AlB2-type YSi2(10-11)/YScO3(100) was studied in r2SCAN+rVV10 (remark: this method failed a lab check: work of separation), where its separation work equals 1.36 J/m^2.
Within r2SCAN+rVV10, Te3SeO8(001)/BAs(110) is found to have a separation work of 0.32 J/m^2, a shortest distance across the interface of 1.47 angstrom and an interfacial dipole shift of -1.59 eV.